{"formula": "orthorhombic InHg2AuS4", "sg": "Pmn2_1, #31", "xc": "MACE-MPA-0 (machine-learned potential)", "formation energy [eV/atom]": -0.2}